Relaxed structures from a DFT study of these cases:
- a Si vacancy with added 3 H near the interface of nitrided SiO2 on 4H-SiC(11-20)
- a Si vacancy near the interface of nitrided SiO2 on 4H-SiC(11-20)

They can include metastable forms and reference structures, such as a clean host or a free molecule. Learned potentials proposed many of the starting structures, and made any amorphous part.

A periodic cell (C68H7N12O60Si106, charge +5), relaxed in r2SCAN:
253
Lattice="10.6618 0 0 0 10.0772 0 0.2082 1.0451 27.3764" pbc="T T T"
Si 2.628 0.176 0.578
C 2.722 2.133 0.556
Si 0.948 2.881 0.614
Si 8.013 0.397 0.71
Si 9.948 5.39 0.655
Si 6.189 7.82 0.688
C 6.298 9.691 0.696
Si 6.27 2.855 0.761
N 0.87 4.643 0.846
Si 4.586 5.288 0.757
Si 0.926 7.846 0.753
N 7.853 2.147 0.904
N 6.209 4.606 0.891
N 4.621 7.038 0.91
N 10.005 7.137 0.898
N 1.002 9.607 0.854
C 0.04 2.129 2.129
C 8.933 4.668 2.114
C 7.199 7.173 2.147
C 3.614 9.66 2.127
Si 0.068 0.243 2.154
Si 5.37 0.267 2.181
C 5.347 2.148 2.24
Si 3.58 2.745 2.18
Si 8.912 2.778 2.152
C 3.58 4.642 2.213
Si 1.818 5.275 2.179
Si 7.165 5.287 2.173
C 1.869 7.155 2.216
Si 3.637 7.756 2.188
Si 8.973 7.802 2.16
C 8.957 9.7 2.157
Si 2.715 0.219 3.689
Si 8.066 0.249 3.712
C 2.693 2.117 3.726
C 8.062 2.149 3.746
Si 0.918 2.752 3.698
Si 6.271 2.766 3.738
C 0.932 4.643 3.743
Si 4.492 5.273 3.736
Si 9.82 5.281 3.695
C 9.827 7.181 3.745
Si 0.952 7.794 3.731
Si 6.293 7.799 3.705
C 0.936 9.685 3.742
C 6.283 9.689 3.73
C 6.282 4.659 3.752
C 4.514 7.173 3.768
Si 5.387 0.24 5.246
Si 0.057 0.239 5.26
C 0.05 2.131 5.277
C 5.379 2.13 5.29
Si 3.599 2.749 5.25
Si 8.94 2.759 5.26
C 3.602 4.638 5.29
C 8.938 4.647 5.267
Si 1.826 5.27 5.256
Si 7.165 5.277 5.257
C 1.841 7.167 5.288
C 7.176 7.172 5.277
Si 3.613 7.797 5.265
Si 8.95 7.8 5.256
C 3.611 9.683 5.272
C 8.943 9.685 5.28
C 2.716 2.131 6.83
C 8.046 2.13 6.828
Si 0.941 2.755 6.791
Si 6.271 2.752 6.794
C 0.942 4.642 6.824
C 6.27 4.64 6.82
Si 4.495 5.269 6.798
Si 9.834 5.273 6.778
C 4.505 7.168 6.842
C 9.843 7.167 6.816
Si 0.953 7.796 6.792
Si 6.27 7.802 6.769
C 0.946 9.681 6.836
C 6.274 9.682 6.827
Si 2.716 10.319 6.791
Si 8.052 10.318 6.79
Si 8.94 2.748 8.331
Si 3.599 2.757 8.347
Si 1.832 5.27 8.33
Si 7.17 5.256 8.309
C 7.191 7.152 8.348
Si 3.608 7.806 8.334
Si 8.964 7.796 8.309
Si 5.372 10.315 8.322
Si 10.717 10.318 8.346
C 5.378 2.127 8.37
C 10.713 2.129 8.365
C 3.608 4.645 8.371
C 8.939 4.635 8.351
C 1.847 7.167 8.366
C 3.604 9.687 8.385
C 8.941 9.677 8.368
Si 9.84 5.254 9.849
Si 6.255 7.81 9.759
C 2.708 2.144 9.938
C 8.038 2.119 9.911
Si 6.266 2.733 9.875
Si 0.927 2.751 9.882
C 0.944 4.639 9.901
C 6.268 4.647 9.884
Si 4.492 5.269 9.877
C 9.85 7.15 9.872
Si 0.974 7.802 9.871
C 0.934 9.684 9.942
C 6.284 9.655 9.93
Si 2.708 10.329 9.899
Si 8.053 10.31 9.869
C 4.536 7.168 9.954
Si 7.183 5.274 11.348
C 5.373 2.103 11.446
Si 8.908 2.727 11.429
C 8.931 4.638 11.435
Si 1.827 5.274 11.407
C 1.865 7.186 11.438
Si 8.976 7.76 11.353
Si 5.361 10.26 11.432
C 10.688 2.125 11.456
Si 3.584 2.769 11.461
C 3.623 4.689 11.463
Si 3.65 7.84 11.452
C 8.9 9.643 11.464
C 3.581 9.707 11.495
Si 10.709 10.309 11.466
Si 6.235 2.768 12.932
Si 9.829 5.276 12.935
C 9.831 7.179 12.945
Si 0.984 7.817 12.95
Si 7.991 10.272 12.949
C 7.976 2.092 13.034
Si 0.872 2.737 13.004
C 0.913 4.639 12.975
C 6.251 4.691 12.956
Si 4.489 5.346 12.993
Si 2.696 10.365 13.034
C 2.658 2.17 13.083
C 4.737 7.295 13.126
C 6.246 9.476 13.051
C 0.925 9.694 13.111
C 6.088 7.969 13.382
N 7.107 7.278 14.101
N 2.035 7.133 14.207
N 10.55 2.042 14.346
N 5.25 2.22 14.305
N 3.492 4.704 14.348
Si 7.201 5.429 14.313
Si 1.833 5.394 14.389
Si 8.859 7.804 14.366
N 8.953 9.614 14.427
Si 5.346 10.504 14.446
Si 8.948 2.768 14.523
Si 3.615 2.925 14.499
C 8.923 4.71 14.525
Si 3.55 7.896 14.468
C 3.647 9.731 14.577
Si 10.686 10.393 14.614
H 8.408 9.887 15.26
H 6.096 3.869 15.498
H 3.115 10.09 15.468
O 6.447 10.215 15.589
O 0.839 5.277 15.696
O 9.398 7.114 15.725
H 8.364 2.295 15.8
O 6.331 4.803 15.751
Si 9.891 5.527 15.945
O 3.189 2.608 16.045
O 4.029 7.211 16.001
H 3.778 6.249 16.078
O 0.425 9.895 16.103
O 4.133 4.79 17.167
Si 6.41 10.105 17.201
Si 5.717 5.072 17.37
O 9.456 5.075 17.407
Si 3.288 3.386 17.495
O 5.107 9.175 17.472
O 5.942 6.632 17.614
Si 4.685 7.657 17.579
O 7.773 9.413 17.606
O 6.308 1.501 17.761
Si 0.558 9.964 17.779
O 0.475 1.447 18.109
O 1.841 3.646 18.08
O 1.977 9.333 18.23
O 6.428 4.02 18.287
O 4.204 2.643 18.59
O 3.514 7.304 18.571
O 10.065 9.159 18.57
Si 5.805 2.593 18.829
Si 9.82 5.032 19.021
Si 0.917 2.687 19.052
Si 8.524 9.299 19.072
O 0.392 6.042 19.306
O 10.244 3.519 19.39
Si 2.74 8.503 19.424
O 7.84 8.017 19.756
O 8.547 5.507 19.888
O 3.967 9.322 20.048
O 8.255 10.616 19.957
O 1.811 2.204 20.276
O 6.327 2.345 20.284
O 1.753 7.894 20.515
Si 0.613 6.774 20.764
Si 8.379 6.874 20.79
Si 7.222 1.202 21.049
O 9.854 7.43 21.188
O 6.147 10.136 21.448
Si 4.556 9.792 21.51
O 3.754 1.075 21.779
Si 2.346 1.858 21.771
O 0.989 5.688 21.883
O 7.406 6.635 22.024
O 8.069 1.956 22.174
O 1.185 0.964 22.452
O 4.275 8.589 22.531
O 2.64 3.192 22.622
O 9.678 4.103 22.651
O 6.995 4.223 22.932
Si 8.321 3.293 23.09
Si 10.826 5.147 23.188
Si 6.805 5.793 23.31
O 5.271 6.306 23.551
Si 4.921 7.882 23.848
O 10.151 6.379 23.948
O 6.374 8.543 24.035
Si 1.007 10.846 24.06
Si 2.31 3.404 24.201
O 1.207 4.566 24.258
O 10.113 10.737 24.401
O 1.893 9.59 24.514
O 8.573 2.811 24.614
O 7.671 5.993 24.666
O 1.634 2.066 24.801
O 8.872 8.274 25.034
O 7.542 10.538 25.012
O 3.608 3.739 25.078
Si 9.08 6.677 25.104
O 3.995 8.225 25.135
Si 8.887 1.334 25.195
Si 7.414 8.947 25.18
Si 2.835 9.175 25.757
Si 4.049 3.994 26.602
O 9.53 6.13 26.564
O 6.89 8.397 26.606
O 3.384 10.491 26.609
O 9.18 1.293 26.782
O 5.597 3.47 26.823
H 0.398 3.608 26.769
O 4.108 5.621 26.837
O 1.881 8.366 26.79
H 5.97 11.086 27.18

A periodic cell (C68H7N12O60Si106, charge +3), relaxed in HSE06:
253
Lattice="10.6618 0 0 0 10.0772 0 0.2082 1.0451 27.3764" pbc="T T T"
Si 2.638 0.157 0.6
C 2.73 2.117 0.575
Si 0.958 2.869 0.641
Si 8.019 0.391 0.727
Si 9.958 5.375 0.677
Si 6.203 7.804 0.714
C 6.308 9.677 0.714
Si 6.271 2.84 0.792
Si 4.597 5.271 0.785
Si 0.944 7.831 0.774
N 7.853 2.136 0.931
N 0.878 4.629 0.866
N 6.216 4.589 0.916
N 4.637 7.02 0.927
N 10.022 7.121 0.916
N 1.013 9.591 0.868
C 0.046 2.115 2.143
C 8.941 4.655 2.13
C 3.625 9.645 2.137
Si 0.08 0.227 2.171
Si 5.38 0.251 2.202
Si 3.587 2.73 2.201
Si 8.918 2.764 2.177
C 3.587 4.627 2.23
Si 1.825 5.261 2.2
Si 7.172 5.272 2.198
C 1.884 7.14 2.229
C 7.213 7.158 2.162
Si 3.654 7.739 2.208
Si 8.988 7.786 2.179
C 8.969 9.687 2.164
C 5.35 2.132 2.261
Si 2.724 0.206 3.702
Si 8.074 0.236 3.726
C 2.698 2.104 3.736
Si 0.924 2.739 3.715
Si 9.829 5.27 3.714
Si 0.964 7.781 3.745
Si 6.306 7.785 3.724
C 0.945 9.673 3.749
C 6.293 9.677 3.739
C 8.069 2.137 3.76
Si 6.279 2.754 3.76
C 0.94 4.631 3.755
C 6.291 4.647 3.768
Si 4.502 5.262 3.754
C 4.527 7.162 3.775
C 9.839 7.17 3.756
Si 0.064 0.228 5.271
Si 5.397 0.228 5.262
C 0.056 2.12 5.282
C 5.386 2.121 5.301
Si 3.606 2.739 5.263
Si 8.947 2.749 5.278
C 3.612 4.628 5.296
C 8.947 4.637 5.277
Si 1.836 5.261 5.27
Si 7.175 5.27 5.278
C 1.851 7.157 5.291
C 7.185 7.164 5.282
Si 3.626 7.786 5.278
Si 8.957 7.787 5.272
C 3.619 9.674 5.27
C 8.95 9.675 5.285
C 2.724 2.123 6.829
C 8.052 2.121 6.834
Si 0.948 2.746 6.8
Si 6.279 2.748 6.813
C 0.952 4.633 6.826
C 6.283 4.636 6.832
Si 4.508 5.267 6.807
Si 9.843 5.266 6.795
C 4.515 7.163 6.833
C 9.848 7.159 6.822
Si 0.961 7.785 6.802
Si 6.287 7.788 6.794
C 0.951 9.673 6.832
C 6.28 9.675 6.822
Si 2.725 10.308 6.794
Si 8.056 10.307 6.802
Si 8.946 2.742 8.344
Si 3.613 2.756 8.346
Si 1.847 5.266 8.334
Si 7.181 5.269 8.334
C 7.179 7.163 8.347
Si 3.629 7.793 8.342
Si 8.956 7.78 8.327
Si 5.387 10.303 8.333
Si 10.714 10.306 8.345
C 5.388 2.123 8.377
C 10.719 2.119 8.36
C 3.624 4.643 8.366
C 8.951 4.629 8.357
C 1.858 7.161 8.354
C 3.609 9.683 8.365
C 8.942 9.668 8.366
C 2.719 2.147 9.921
C 8.046 2.109 9.913
Si 0.937 2.744 9.878
Si 6.281 2.76 9.875
C 0.962 4.628 9.894
C 6.293 4.652 9.905
Si 9.85 5.249 9.866
Si 4.518 5.282 9.872
C 9.854 7.145 9.876
C 4.54 7.177 9.921
Si 0.959 7.782 9.852
Si 6.319 7.767 9.872
C 0.929 9.672 9.919
C 6.279 9.658 9.908
Si 2.695 10.331 9.867
Si 8.048 10.297 9.877
N 7.281 7.097 11.267
C 10.709 2.099 11.439
Si 8.93 2.708 11.432
Si 3.599 2.793 11.441
C 8.945 4.608 11.438
C 3.668 4.694 11.448
Si 1.863 5.26 11.397
Si 7.203 5.309 11.386
C 1.851 7.165 11.395
Si 8.952 7.731 11.372
Si 3.596 7.844 11.381
C 3.561 9.722 11.431
Si 5.329 10.324 11.358
C 5.382 2.148 11.457
C 8.91 9.618 11.457
Si 10.698 10.279 11.452
Si 6.32 2.824 12.905
Si 9.891 5.205 12.925
C 9.872 7.102 12.914
Si 0.991 7.756 12.927
C 6.148 9.541 12.921
C 8.004 2.04 13.042
C 2.696 2.148 13.044
Si 0.903 2.697 12.984
C 0.978 4.6 12.957
C 6.359 4.743 13.017
Si 4.565 5.359 12.979
C 4.614 7.343 12.958
Si 7.988 10.19 12.954
Si 2.674 10.343 12.97
C 5.856 8.085 13.078
C 0.923 9.637 13.066
H 6.645 7.55 13.594
N 2.041 7.093 14.188
N 10.595 1.931 14.299
N 5.284 2.184 14.318
N 3.555 4.675 14.276
Si 1.927 5.361 14.376
Si 8.94 7.484 14.449
N 8.93 9.436 14.414
Si 5.288 10.38 14.372
Si 9.029 2.684 14.522
Si 3.583 2.946 14.467
Si 7.42 5.375 14.498
Si 3.546 7.87 14.496
C 3.587 9.726 14.49
C 9.107 4.563 14.551
Si 10.671 10.284 14.57
H 5.78 2.418 15.186
H 8.423 9.707 15.264
H 3.082 10.102 15.388
O 6.365 10.129 15.534
O 1.039 5.078 15.716
O 9.813 6.996 15.741
H 8.442 2.17 15.784
O 6.513 5.015 15.785
O 4.22 7.356 15.858
O 3.206 2.579 15.999
Si 10.106 5.375 15.956
O 0.427 9.868 16.079
O 4.195 4.725 17.084
Si 5.771 5.109 17.227
Si 6.365 10.067 17.166
Si 3.353 3.389 17.447
O 9.616 4.948 17.41
Si 4.626 7.63 17.418
O 5.096 9.174 17.546
O 6.347 1.513 17.618
O 7.754 9.403 17.558
O 5.863 6.636 17.715
Si 0.549 9.974 17.744
O 0.442 1.455 18.085
O 1.908 3.591 18.079
O 6.446 4.042 18.209
O 1.963 9.415 18.258
O 3.414 7.341 18.414
O 4.248 2.582 18.518
O 10.055 9.152 18.513
Si 5.857 2.617 18.7
Si 0.975 2.65 19.037
Si 9.899 4.983 19.022
Si 8.518 9.277 19.007
O 0.448 6.013 19.314
Si 2.749 8.493 19.356
O 10.338 3.498 19.465
O 7.882 7.99 19.719
O 8.613 5.479 19.859
O 8.266 10.58 19.919
O 3.976 9.266 20.044
O 6.366 2.316 20.16
O 1.849 2.131 20.266
O 1.779 7.889 20.482
Si 0.653 6.77 20.747
Si 8.419 6.848 20.74
Si 7.229 1.2 20.97
O 9.884 7.402 21.174
O 6.156 10.148 21.415
Si 4.577 9.758 21.473
O 3.762 1.021 21.794
Si 2.37 1.816 21.763
O 1.021 5.704 21.896
O 7.448 6.614 21.986
O 8.069 1.971 22.101
O 1.196 0.953 22.467
O 4.325 8.574 22.526
O 2.679 3.148 22.623
O 9.691 4.112 22.654
O 7.014 4.219 22.914
Si 8.332 3.28 23.045
Si 0.189 5.146 23.18
Si 6.844 5.793 23.276
O 5.312 6.303 23.541
Si 4.947 7.874 23.845
O 10.201 6.364 23.982
O 6.398 8.523 24.06
Si 1.024 10.836 24.069
Si 2.339 3.38 24.192
O 1.233 4.535 24.233
O 10.135 10.73 24.427
O 1.9 9.579 24.533
O 8.57 2.775 24.564
O 7.712 5.983 24.635
O 1.66 2.052 24.805
O 7.563 10.512 25.024
O 3.616 3.729 25.098
Si 9.108 6.658 25.114
O 4.005 8.22 25.124
O 8.89 8.253 25.057
Si 8.893 1.326 25.193
Si 7.435 8.925 25.203
Si 2.849 9.163 25.769
Si 4.055 3.98 26.625
O 9.539 6.119 26.582
O 6.91 8.391 26.63
O 3.391 10.476 26.624
O 9.169 1.318 26.781
O 5.601 3.458 26.85
H 0.419 3.602 26.788
O 1.897 8.358 26.804
O 4.121 5.604 26.861
H 5.976 11.069 27.2

A periodic cell (C68H7N12O60Si106, charge +2, net moment 1 μB), relaxed in HSE06:
253
Lattice="10.6618 0 0 0 10.0772 0 0.2082 1.0451 27.3764" pbc="T T T"
Si 2.643 0.153 0.603
C 2.734 2.112 0.574
Si 0.962 2.863 0.643
Si 8.024 0.385 0.729
Si 9.963 5.37 0.678
Si 6.207 7.798 0.713
C 6.313 9.671 0.711
Si 6.274 2.833 0.791
Si 4.602 5.264 0.785
Si 0.95 7.825 0.773
N 7.858 2.13 0.926
N 0.884 4.623 0.861
N 6.221 4.583 0.91
N 4.641 7.014 0.922
N 10.028 7.116 0.91
N 1.018 9.586 0.864
C 0.051 2.108 2.14
C 8.946 4.648 2.125
C 3.63 9.638 2.134
Si 0.086 0.219 2.172
Si 5.386 0.244 2.202
Si 3.592 2.724 2.203
Si 8.922 2.757 2.177
C 3.592 4.62 2.227
Si 1.83 5.253 2.201
Si 7.177 5.264 2.197
C 1.89 7.133 2.223
C 7.22 7.151 2.154
Si 3.66 7.732 2.208
Si 8.994 7.779 2.178
C 8.974 9.681 2.16
C 5.355 2.125 2.257
Si 2.73 0.198 3.704
Si 8.08 0.228 3.727
C 2.704 2.097 3.733
Si 0.93 2.731 3.717
Si 9.836 5.263 3.715
C 9.846 7.162 3.749
Si 0.971 7.773 3.746
Si 6.313 7.777 3.722
C 0.951 9.666 3.744
C 6.299 9.669 3.733
C 8.075 2.129 3.756
Si 6.284 2.747 3.761
C 0.947 4.624 3.75
C 6.297 4.639 3.762
Si 4.508 5.254 3.756
C 4.534 7.154 3.77
Si 0.071 0.219 5.273
Si 5.404 0.219 5.263
C 0.062 2.112 5.278
C 5.392 2.113 5.295
Si 3.612 2.731 5.266
Si 8.952 2.74 5.279
C 3.619 4.62 5.292
C 8.954 4.629 5.271
Si 1.843 5.253 5.272
Si 7.181 5.262 5.278
C 1.859 7.149 5.285
C 7.193 7.155 5.271
Si 3.634 7.777 5.28
Si 8.966 7.778 5.271
C 3.626 9.665 5.266
C 8.957 9.667 5.279
C 2.73 2.114 6.824
C 8.059 2.113 6.828
Si 0.955 2.737 6.802
Si 6.284 2.737 6.815
C 0.96 4.624 6.821
C 6.29 4.626 6.824
Si 4.516 5.259 6.81
Si 9.85 5.257 6.796
C 4.524 7.154 6.826
C 9.858 7.151 6.812
Si 0.972 7.775 6.804
Si 6.296 7.779 6.79
C 0.959 9.664 6.826
C 6.287 9.666 6.812
Si 2.733 10.298 6.799
Si 8.062 10.297 6.802
Si 3.62 2.745 8.349
Si 8.951 2.733 8.345
C 8.958 4.62 8.349
Si 1.856 5.257 8.337
Si 7.186 5.262 8.333
C 1.873 7.152 8.347
C 7.187 7.155 8.327
Si 3.645 7.782 8.349
Si 8.965 7.769 8.325
Si 5.397 10.288 8.336
Si 10.723 10.295 8.348
C 0.063 2.11 8.354
C 5.395 2.109 8.369
C 3.632 4.632 8.36
C 3.616 9.673 8.36
C 8.95 9.659 8.357
C 2.726 2.135 9.915
C 8.051 2.098 9.903
Si 0.945 2.733 9.878
Si 6.283 2.751 9.876
C 0.969 4.618 9.888
C 6.298 4.637 9.892
Si 9.858 5.244 9.864
Si 4.525 5.274 9.875
C 9.878 7.139 9.859
C 4.552 7.167 9.917
Si 6.335 7.75 9.875
Si 0.978 7.772 9.854
C 6.285 9.644 9.895
C 0.941 9.663 9.913
Si 2.71 10.316 9.877
Si 8.051 10.284 9.873
N 7.33 7.053 11.194
C 5.386 2.145 11.448
C 10.714 2.087 11.431
Si 8.934 2.7 11.427
Si 3.607 2.787 11.439
C 8.951 4.593 11.425
C 3.67 4.684 11.444
Si 1.87 5.254 11.397
Si 7.212 5.307 11.371
C 1.862 7.158 11.395
Si 8.954 7.716 11.352
Si 3.629 7.82 11.415
C 8.913 9.609 11.445
C 3.574 9.709 11.431
Si 5.354 10.309 11.372
Si 10.7 10.266 11.448
Si 6.313 2.831 12.905
Si 9.891 5.197 12.913
C 9.868 7.092 12.895
Si 0.987 7.744 12.927
C 6.146 9.605 12.927
Si 7.963 10.195 12.929
C 8.005 2.046 13.027
C 2.698 2.144 13.039
Si 0.906 2.689 12.978
C 0.975 4.591 12.951
C 6.357 4.751 13.001
Si 4.56 5.391 12.977
C 4.565 7.341 13.009
Si 2.685 10.333 12.974
C 0.922 9.629 13.058
C 5.808 8.161 13.269
H 6.487 7.719 13.982
N 1.984 7.094 14.217
N 10.591 1.923 14.29
N 5.277 2.226 14.328
N 3.541 4.684 14.271
Si 1.912 5.365 14.374
Si 8.922 7.471 14.42
N 8.915 9.428 14.394
Si 5.29 10.388 14.364
Si 9.024 2.682 14.504
Si 3.583 2.959 14.458
C 9.099 4.558 14.539
Si 7.417 5.394 14.467
Si 3.526 7.855 14.487
C 3.579 9.728 14.501
Si 10.655 10.274 14.552
H 5.772 2.475 15.19
H 8.402 9.7 15.24
H 3.066 10.118 15.387
O 6.354 10.173 15.556
O 1.023 5.053 15.715
O 9.798 6.992 15.723
H 8.439 2.168 15.767
O 6.514 5.044 15.769
Si 10.094 5.374 15.935
O 4.142 7.356 15.895
O 3.195 2.59 15.995
O 0.398 9.872 16.076
O 4.195 4.735 17.078
Si 5.771 5.127 17.203
Si 6.348 10.072 17.171
Si 3.353 3.4 17.432
O 9.612 4.961 17.404
Si 4.604 7.636 17.421
O 5.08 9.179 17.562
O 7.734 9.394 17.567
O 6.358 1.504 17.671
O 5.852 6.648 17.712
Si 0.535 9.976 17.729
O 0.449 1.458 18.087
O 1.913 3.603 18.084
O 6.445 4.056 18.19
O 1.943 9.402 18.251
O 4.247 2.599 18.515
O 3.427 7.343 18.466
O 10.043 9.171 18.523
Si 5.854 2.639 18.701
Si 0.978 2.659 19.028
Si 9.901 4.993 19.007
Si 8.503 9.291 19.004
O 0.448 6.023 19.317
Si 2.736 8.506 19.361
O 10.343 3.509 19.462
O 7.88 8.007 19.74
O 8.617 5.489 19.857
O 8.25 10.598 19.916
O 3.937 9.319 20.053
O 6.36 2.363 20.175
O 1.847 2.14 20.268
O 1.77 7.905 20.498
Si 0.652 6.776 20.749
Si 8.42 6.854 20.739
Si 7.216 1.227 20.961
O 9.883 7.401 21.188
O 6.141 10.177 21.41
Si 4.564 9.785 21.474
O 3.755 1.043 21.833
Si 2.361 1.832 21.764
O 1.023 5.71 21.9
O 7.45 6.613 21.987
O 8.066 1.978 22.103
O 1.186 0.966 22.467
O 4.328 8.584 22.516
O 2.658 3.168 22.624
O 9.69 4.118 22.66
O 7.011 4.223 22.924
Si 8.331 3.284 23.046
Si 0.188 5.154 23.181
Si 6.844 5.799 23.275
O 5.312 6.311 23.536
Si 4.948 7.884 23.834
O 10.197 6.373 23.98
O 6.401 8.529 24.052
Si 1.021 10.843 24.068
Si 2.33 3.39 24.197
O 1.226 4.548 24.244
O 10.132 10.73 24.425
O 1.9 9.587 24.529
O 8.571 2.777 24.566
O 7.709 5.991 24.637
O 1.651 2.059 24.806
O 7.56 10.516 25.021
O 3.612 3.73 25.098
Si 9.107 6.663 25.116
O 4.005 8.227 25.113
O 8.89 8.259 25.058
Si 8.892 1.327 25.193
Si 7.433 8.928 25.2
Si 2.849 9.168 25.765
Si 4.057 3.976 26.627
O 9.542 6.119 26.579
O 6.905 8.39 26.622
O 3.395 10.478 26.619
O 9.171 1.313 26.779
O 5.604 3.453 26.845
H 0.425 3.596 26.788
O 1.9 8.358 26.797
O 4.126 5.6 26.858
H 5.982 11.064 27.197
